glassy InGaZnO4, O atom (neighbours In at 2.11 Å (which has 5 O), In at 2.12 Å (5 O), In at 2.13 Å (5 O); 2.77 Å from the defect) at an O vacancy holding one H (charge +1; as H on metal; the missing O was bonded to 1 In, 1 Ga and 1 Zn; nearest metals Ga at 2.0 Å, Zn at 2.0 Å, In at 2.5 Å, Zn at 3.2 Å and In at 3.4 Å); r2SCAN meta-GGA (remark: such values missed their lab check; a learned potential made the glass); C_Q(¹⁷O) 5.90 MHz; quadrupolar asymmetry parameter η_Q 0.43